Formula  Space group  System  Method  Remark  Result
AlCV2  P63/mmc  Ga interstitial migration  optB86b-vdW on r2SCAN geometries  not checked against measurements  E_m in the (001) plane 0.20 eV; E_m (3D), upper bound 6.31 eV; solution energy at the highest saddle point, relative to bulk Ga 3.17 eV
α-Al2O3  R-3c  Pd migration by the interstitial mechanism, path: the lowest for long-range travel, charge +2  r2SCAN  a change of spin could lower the barrier; not checked against measurements  migration barrier E_m 3.00 eV; migration volume (positive if pressure raises the barrier) 4.3 Å^3